DFT-r2SCAN run on famatinite Cu3SbS4 [I-42m], Sn_Cu (site 2 of 2), 1 in 12 finished: substitution energy E_sub = 1.32 eV
r²SCAN+D3(BJ) run on scheelite-type ScVO4, In_Sc, 1 in 4 finished: substitution energy E_sub = 5.35 eV
DFT-HSE06 run on ScGe2 [C2/c], Hf_Sc, 1 in 10 finished: substitution energy E_sub = 0.05 eV
DFT-HSE06 run on Ta2Ni3 [P4/nmm], vanadium dopant on a tantalum site (10-fold site), 1 in 16 finished: substitution energy E_sub = 0.69 eV
DFT-HSE06 run on YbBi2O4I [P4/mmm], N_O, 1 in 16 finished: substitution energy E_sub = 5.10 eV
DFT-PBEsol run on SnHgS2 [P3m1], Bi_S (site 1 of 2), 1 in 18 (remark: doubtful) finished: substitution energy E_sub = 1.79 eV
DFT-PBEsol run on DyCu4In [F-43m], Sn_In, 1 in 4 (remark: doubtful: the cells may be in different spin or electronic states, so their differences needn't come from the stated change) finished: substitution energy E_sub = -0.50 eV
DFT-PBEsol run on TlPbBr3 [Cmcm], S_Br (2-fold site), 1 in 18 finished: substitution energy E_sub = 2.21 eV
MACE-MPA-0 (machine-learned potential) run on 2H-TaS2, Sb_S, 1 in 16 (remark: doubtful: it includes the strain energy of another functional's geometry) finished: substitution energy E_sub = 1.57 eV
DFT-PBEsol run on Ba4Ta2O9 [P63/m], Br substituting for O (4-fold site), 1 in 18 finished: substitution energy E_sub = 3.17 eV
DFT (LDA) run on CsAgCdTe2 [I-4m2], Zn_Cd, 1 in 5 (remark: doubtful: it includes the strain energy of another functional's geometry) finished: substitution energy E_sub = 0.16 eV
DFT-PBEsol run on RhNiP [P31m], Se substituting for P (3-fold site), 1 in 9 finished: substitution energy E_sub = 1.51 eV
DFT-r2SCAN run on CaMg3C4O12 [R32], P substituting for O (site 2 of 3), 1 in 24 finished: substitution energy E_sub = 6.97 eV
DFT-r2SCAN run on HfCoSi [Pnma], Pd_Co, 1 in 8 finished: substitution energy E_sub = -0.17 eV
PET-OMat-S (machine-learned potential) run on Ca3NiGa3 [P-1], Pd_Ni, 1 in 4 finished: substitution energy E_sub = -0.89 eV
rVV10 run on ordered Mg1.5Zn0.5IrSi [P3m1], Cd_Mg (next to 4 Ir, 4 Mg and 3 Si), 1 in 12 (remark: doubtful: it includes the strain energy of another functional's geometry) finished: substitution energy E_sub = 0.68 eV
DFT-r2SCAN run on TiAu4 [C2/m], As_Au, 1 in 24 finished: substitution energy E_sub = 1.05 eV
r²SCAN+SOC run on Sc8C3O [R-3m], W_Sc (next to 3 C), 1 in 16 (remark: doubtful: it includes the strain energy of another functional's geometry) finished: substitution energy E_sub = 0.88 eV
DFT-HSE06 run on Ti6Ga2C [P4/mmm], Nb_Ti (12-fold site), 1 in 24 (remark: doubtful: it includes the strain energy of another functional's geometry) finished: substitution energy E_sub = -0.01 eV
DFT (LDA) run on Cs2LiBi [Cmcm], Sn_Bi, 1 in 8 (remark: doubtful: it includes the strain energy of another functional's geometry) finished: substitution energy E_sub = 1.57 eV
DFT (LDA) run on Ti4InC2P [P-6m2], Mg_Ti (site 2 of 2), 1 in 16 (remark: doubtful: it includes the strain energy of another functional's geometry) finished: substitution energy E_sub = 2.37 eV
BEEF-vdW run on Mg2TiIr5B2 [P4/mbm], Cu_Ir (4-fold site), 1 in 20 (remark: doubtful: it includes the strain energy of another functional's geometry) finished: substitution energy E_sub = 1.24 eV
DFT-r2SCAN run on TiMoN2 [P6_3/mmc], Nb_Mo, 1 in 8 finished: substitution energy E_sub = -1.65 eV
DFT-r2SCAN run on Sr4OCl6 [P6_3mc], Pb_Sr (10-fold site), 1 in 16 finished: substitution energy E_sub = 4.12 eV